DFT results

The reaction O-H* + SnBr4 → O-SnBr3* + HBr (first ligand exchange) on α-cristobalite SiO2(101) with 4.9 single silanols per nm² (1.63 nm² cell) was studied in HSE06-D3(BJ)//r2SCAN+rVV10 (remark: not checked against measurements), where its adsorption energy before reaction (negative if bound) equals -0.71 eV, its reaction energy (from the separated reactants to the separated products) equals 0.38 eV, its reaction energy (from the separated reactants to the separated products, at the best site found) equals 0.26 eV, its reaction energy (from the separated reactants to the adsorbed products, before desorption) equals -0.17 eV and its desorption energy of the gaseous product equals 0.54 eV.
An O atom (bonded to 3 Ga; 3.17 Å from the defect) at interstitial H (charge +1; as a hydroxyl; nearest metals Ga at 2.3 Å, Ga at 2.6 Å, Ga at 2.8 Å, Ga at 2.8 Å and Ga at 2.8 Å) in amorphous InGaO_x (In/Ga = 1/5) was studied in r2SCAN meta-GGA (remark: not checked against measurements; a learned potential made the glass; without the cell's charged background, about 0.2 eV higher per unit of positive charge; with the core hole its sign may differ), where its initial-state O 1s binding-energy shift (relative to its element's mean in the defect-free film) equals 0.29 eV and its initial-state O 1s binding-energy shift (relative to the same atom without the defect) equals 0.15 eV.
Within r2SCAN meta-GGA, a Hf$_\text{Al}$-Zn$_\text{Al}$ pair in 2H-AlN (lowest-energy configuration for each charge state) (remark: not checked against measurements) is found to have a lowest principal value of the elastic dipole (positive if it expands the crystal) (charge 0) of 11.2 eV, a middle principal value of the elastic dipole (positive if it expands the crystal) (charge 0) of 16.5 eV and a highest principal value of the elastic dipole (positive if it expands the crystal) (charge 0) of 17.2 eV.
The reaction FeCl* + 2 F* → Fe vacancy + FeF2Cl(g) at a top Fe atom (originally bonded to 5 F) on fivefold-coordinated site on FeF$_3$(01$\bar{1}$2) (1.33 nm² surface cell) was studied in RPBE//r2SCAN+rVV10 (remark: not checked against measurements; a state may be metastable), where its desorption energy of the etch product equals 2.01 eV.
The complex of an interstitial H atom and a substitutional S_Ru defect in hexagonal Ru (P6$_3$/mmc) (periodic simulation cell of 96 sites) was studied in r2SCAN meta-GGA (remark: not checked against measurements; only an order of magnitude, with no vibrational entropy), where its log10 of the equilibrium pairing constant (the pairs' concentration over the product of the lone atoms', all per host atom, in dilute solution at 100 °C) equals 4.0 and its log10 of the equilibrium pairing constant (the pairs' concentration over the product of the lone atoms', all per host atom, in dilute solution at 400 °C) equals 2.5.
Within ωB97X-D3(BJ), the gas-phase reaction PtHCl(CO)$_2$ + H$_2$ → PtH$_2$(CO)$_2$ + HCl is found to have a Pt-Cl distance (reacting bond in the first reactant) of 2.29 Å, a Pt-Cl Mayer bond order (reacting bond in the first reactant) of 0.80, a Hirshfeld charge on the Pt in the first reactant of 0.22 e, a H-H distance (reacting bond in the second reactant) of 0.76 Å and a H-H Mayer bond order (reacting bond in the second reactant) of 1.00.
SiH3SiH2 adsorbed on Ni-terminated δ-Ni2Si(100) (axes b < a < c) precovered with 13.4 Si per nm² (1.05 nm² cell) was studied in optB88-vdW//rev-vdW-DF2 (remark: the same calculation in rev-vdW-DF2 missed its lab check on clean surfaces; the surface itself rearranges; a bond is so stretched that an adsorbate may be little more than its pieces; the clean surface was searched harder than the layer), where its change in adsorption energy from the clean surface (positive if weaker) equals 1.42 eV.
Within RPBE, H transport along the (11$\bar{2}$1)/[1$\bar{1}$00] symmetric tilt grain boundary in hexagonal close-packed Ti (remark: the same calculation in r2SCAN missed its lab check) is found to have a migration barrier of the interstitial H (along [1-100]) of 0.31 eV and a migration barrier of the interstitial H (along [11-2-6]) of 0.31 eV.